Calculated properties

Q: What does r²SCAN + spin-orbit coupling give for holes in orthorhombic O$_{15}$P$_4$SiY$_2$ (P2$_1$2$_1$2)?
A: The S (600 K, doping 1e+18 cm⁻³) is 746 μV K⁻¹, the S (600 K, doping 1e+19 cm⁻³) is 547 μV K⁻¹, the S (600 K, doping 1e+20 cm⁻³) is 349 μV K⁻¹ and the S (600 K, doping 1e+21 cm⁻³) is 159 μV K⁻¹.

Task: estimate the r²SCAN + spin-orbit coupling result for electrons in orthorhombic Ag$_2$Se$_2$SnTe (Cmc2$_1$) (remark: The undoped crystal's own electrons and holes change the coefficient by 10 μV/K or more up to 10¹⁸ per cm³ at 600 K and up to 10¹⁹ at 900 K, and the second set's often at heavier doping and lower temperature too. Those values hang on the gap, and on giving electrons and holes the same relaxation time. r2SCAN usually makes a gap too narrow. HSE06 gives these bands a gap of 0.63 eV).
Answer: S (600 K, doping 1e+18 cm⁻³) -157 μV K⁻¹, S (600 K, doping 1e+19 cm⁻³) -102 μV K⁻¹ and S (600 K, doping 1e+20 cm⁻³) -56 μV K⁻¹

Task: estimate the HSE06 + spin-orbit coupling result for holes in ZrTiO4 (I41/a).
Answer: S (600 K, doping 1e+18 cm⁻³) 779 μV K⁻¹, S (600 K, doping 1e+19 cm⁻³) 581 μV K⁻¹, S (600 K, doping 1e+20 cm⁻³) 385 μV K⁻¹ and S (600 K, doping 1e+21 cm⁻³) 205 μV K⁻¹

Task: estimate the HSE06 + spin-orbit coupling result for holes in orthorhombic ordered Mg$_{0.5}$Hg$_{0.5}$Te (Pmn2$_1$).
Answer: S (600 K, doping 1e+18 cm⁻³) 567 μV K⁻¹, S (600 K, doping 1e+19 cm⁻³) 371 μV K⁻¹, S (600 K, doping 1e+20 cm⁻³) 191 μV K⁻¹ and S (600 K, doping 1e+21 cm⁻³) 52 μV K⁻¹

Task: estimate the r²SCAN + spin-orbit coupling result for holes in CaBi2SnO6 (R3) (remark: The holes are so heavy that they may hop rather than move in bands, which the calculation assumes).
Answer: S (600 K, doping 1e+18 cm⁻³) 824 μV K⁻¹, S (600 K, doping 1e+19 cm⁻³) 626 μV K⁻¹, S (600 K, doping 1e+20 cm⁻³) 427 μV K⁻¹ and S (600 K, doping 1e+21 cm⁻³) 226 μV K⁻¹

Q: What does HSE06 + spin-orbit coupling give for holes in hexagonal Li2O2 (P63/mmc)?
A: The S (600 K, doping 1e+18 cm⁻³) is 846 μV K⁻¹, the S (600 K, doping 1e+19 cm⁻³) is 648 μV K⁻¹, the S (600 K, doping 1e+20 cm⁻³) is 450 μV K⁻¹ and the S (600 K, doping 1e+21 cm⁻³) is 253 μV K⁻¹.

Task: estimate the HSE06 + spin-orbit coupling result for electrons in tetragonal BaO$_3$Zr (I4/mcm).
Answer: S (600 K, doping 1e+18 cm⁻³) -627 μV K⁻¹, S (600 K, doping 1e+19 cm⁻³) -430 μV K⁻¹, S (600 K, doping 1e+20 cm⁻³) -240 μV K⁻¹ and S (600 K, doping 1e+21 cm⁻³) -91 μV K⁻¹

Q: What does HSE06 + spin-orbit coupling give for electrons in orthorhombic AgAlSeTe (I2$_1$2$_1$2$_1$)?
A: The S (600 K, doping 1e+18 cm⁻³) is -360 μV K⁻¹, the S (600 K, doping 1e+19 cm⁻³) is -176 μV K⁻¹ and the S (600 K, doping 1e+20 cm⁻³) is -56 μV K⁻¹.

Task: estimate the r²SCAN + spin-orbit coupling result for holes in orthorhombic PbSe (Cmcm) (remark: The undoped crystal's own electrons and holes change the coefficient by 10 μV/K or more up to 10¹⁹ per cm³ at 900 K, and the second set's often at heavier doping and lower temperature too. Those values hang on the gap, and on giving electrons and holes the same relaxation time. r2SCAN usually makes a gap too narrow. HSE06 gives these bands a gap of 0.88 eV).
Answer: S (600 K, doping 1e+18 cm⁻³) 587 μV K⁻¹, S (600 K, doping 1e+19 cm⁻³) 395 μV K⁻¹, S (600 K, doping 1e+20 cm⁻³) 208 μV K⁻¹ and S (600 K, doping 1e+21 cm⁻³) 88 μV K⁻¹

Task: estimate the r²SCAN + spin-orbit coupling result for holes in monoclinic LaP$_2$ (Cc) (remark: The undoped crystal's own electrons and holes change the coefficient by 10 μV/K or more up to 10¹⁸ per cm³ at 600 K and up to 10¹⁹ at 900 K, and the second set's often at heavier doping and lower temperature too. Those values, of which some even have their sign reversed, hang on the gap, and on giving electrons and holes the same relaxation time. r2SCAN usually makes a gap too narrow. HSE06 gives these bands a gap of 1.02 eV).
Answer: S (600 K, doping 1e+18 cm⁻³) 577 μV K⁻¹, S (600 K, doping 1e+19 cm⁻³) 397 μV K⁻¹, S (600 K, doping 1e+20 cm⁻³) 212 μV K⁻¹ and S (600 K, doping 1e+21 cm⁻³) 78 μV K⁻¹

Task: estimate the r²SCAN + spin-orbit coupling result for holes in LiGaW2O8 (P2/c) (remark: The holes are so heavy that they may hop rather than move in bands, which the calculation assumes).
Answer: S (600 K, doping 1e+18 cm⁻³) 843 μV K⁻¹, S (600 K, doping 1e+19 cm⁻³) 645 μV K⁻¹, S (600 K, doping 1e+20 cm⁻³) 447 μV K⁻¹ and S (600 K, doping 1e+21 cm⁻³) 248 μV K⁻¹

Task: estimate the HSE06 + spin-orbit coupling result for electrons in rhombohedral As$_2$SeTe$_2$ (R$\bar{3}$m).
Answer: S (600 K, doping 1e+18 cm⁻³) -417 μV K⁻¹, S (600 K, doping 1e+19 cm⁻³) -253 μV K⁻¹, S (600 K, doping 1e+20 cm⁻³) -149 μV K⁻¹ and S (600 K, doping 1e+21 cm⁻³) -97 μV K⁻¹

Task: estimate the HSE06 + spin-orbit coupling result for holes in CaZn2As2 (P-3m1).
Answer: S (600 K, doping 1e+18 cm⁻³) 493 μV K⁻¹, S (600 K, doping 1e+19 cm⁻³) 301 μV K⁻¹ and S (600 K, doping 1e+20 cm⁻³) 139 μV K⁻¹

Task: estimate the r²SCAN + spin-orbit coupling result for electrons in monoclinic InNa$_3$O$_8$P$_2$ (C2/m).
Answer: S (600 K, doping 1e+18 cm⁻³) -503 μV K⁻¹, S (600 K, doping 1e+19 cm⁻³) -307 μV K⁻¹ and S (600 K, doping 1e+20 cm⁻³) -132 μV K⁻¹

Task: estimate the HSE06 + spin-orbit coupling result for holes in trigonal BiMg$_2$SbSr (P3m1).
Answer: S (600 K, doping 1e+18 cm⁻³) 474 μV K⁻¹, S (600 K, doping 1e+19 cm⁻³) 285 μV K⁻¹ and S (600 K, doping 1e+20 cm⁻³) 130 μV K⁻¹

Q: What does r²SCAN + spin-orbit coupling give for holes in triclinic F$_3$OSb (P$\bar{1}$) (remark: The holes are so heavy that they may hop rather than move in bands, which the calculation assumes)?
A: The S (600 K, doping 1e+18 cm⁻³) is 801 μV K⁻¹, the S (600 K, doping 1e+19 cm⁻³) is 602 μV K⁻¹, the S (600 K, doping 1e+20 cm⁻³) is 404 μV K⁻¹ and the S (600 K, doping 1e+21 cm⁻³) is 204 μV K⁻¹.